DFT results

At the DFT (LDA) level, Ti2MoNbRu4 [No. 47] (-3.6% biaxial strain in the (100) plane) shows an average DOS within approximately ±0.2 eV of the Fermi level of 0.945 states/eV per atom.
According to DFT-r2SCAN, W3Ge2Si4 [Cm] (at 2 GPa) has an average DOS within approximately ±0.2 eV of the Fermi level of 0.086 states/eV per atom.
According to DFT-r2SCAN, CuIn [No. 166] (at 15 GPa) has an average DOS within approximately ±0.2 eV of the Fermi level of 0.321 states/eV per atom and an average Fermi velocity of 12.11 10⁵ m/s.
According to r2SCAN+D3(BJ), NbMoSe4 [No. 8] (-0.75% uniaxial strain along [100]) has an average DOS within approximately ±0.2 eV of the Fermi level of 0.542 states/eV per atom, a strain energy Es of 0.276 meV per atom and an axial stress under uniaxial loading (tensile positive) of -0.402 GPa.
At the DFT-PBE level, Fe5Co3Pt2 [No. 123] shows an average DOS within approximately ±0.2 eV of the Fermi level of 0.671 states/eV per atom, a spin polarisation of the electronic states near the Fermi level of -53.46 % and a largest single-site spin moment (m_max) of 3.143 μ_B.
According to LDA (VWN), SnZnTe2 [No. 140] has an average DOS within approximately ±0.2 eV of the Fermi level of 0.454 states/eV per atom.
At the DFT (LDA) level, In4N3As [No. 25] (at 5 GPa) shows an average DOS within approximately ±0.2 eV of the Fermi level of 0.096 states/eV per atom.
At the DFT (LDA) level, ReTe2 [No. 164] shows an average DOS within approximately ±0.2 eV of the Fermi level of 0.912 states/eV per atom, an average Fermi velocity of 2.648 10⁵ m/s, a spin polarisation of the electronic states near the Fermi level of 36.39 % and a largest single-site spin moment (m_max) of 0.769 μ_B.